Computed values

1. ZrTi₂In (P4/mmm): r2SCAN interband ε_2 at 0.5 eV 69, interband ε_2 at 0.75 eV 53, interband ε_2 at 1 eV 39, interband ε_2 at 1.25 eV 31, interband ε_2 at 1.5 eV 22, interband ε_2 at 2 eV 22
2. WMo₄Cr (P4/mmm): r2SCAN interband ε_2 at 0.5 eV 45, interband ε_2 at 0.75 eV 82, interband ε_2 at 1 eV 53, interband ε_2 at 1.25 eV 33, interband ε_2 at 1.5 eV 29, interband ε_2 at 2 eV 29
3. Y₃MgAl₂ (P3̄m1): r2SCAN interband ε_2 at 3 eV 14, interband ε_2 at 5 eV 4.1
4. ScRuPtZn (Pmmm): r2SCAN interband ε_2 at 3 eV 17, interband ε_2 at 5 eV 8.6